Computed values

| Crystal | Space group | Theory | Result | observed |
|---|---|---|---|---|
| K$_{2}$AuAsS$_{4}$ | P2$_{1}$/m | r2SCAN+rVV10 | theoretical least direct gap 1.05 eV | - |
| chalcopyrite LiInTe$_{2}$ | - | GW (G0W0@r2SCAN) | theoretical band gap 2.74 eV | band gap 1.46 eV (chalcopyrite) |